## interstitial N at the coincidence interface of RuAl(110) with N-terminated TiN(111), areal solute density 1/1.64 nm⁻², commensurate 13:21 surface cells, θ = 11.3°, ε(TiN) = 1.7%, -1.2%
GGA-PBEsol results
remark: not checked against measurements; an idealized interface, with no sites tried inside the TiN
ΔE_seg for the preferred segregation site, vs an interstitial site in bulk RuAl (<0 = bound): -0.25 eV

## interstitial O at the Σ5 (210)[001] symmetric tilt grain boundary in CsCl-type RuAl, most stable interstitial site, one solute atom per 1.19 nm²
r²SCAN results
remark: not checked against measurements
E_seg relative to a bulk RuAl interstitial site (negative = bound): -0.73 eV